Computed values

At the r2SCAN with the coupling to phonons level, trigonal Ti₃C₂N (P-3m1) shows an electronic specific heat coefficient γ calculated with r2SCAN of 4.03 mJ/(mol K²). According to DFT-r2SCAN, hexagonal Ti₃PtN₂ (P6₃/mmc) has an E_f of -1.6 eV/atom.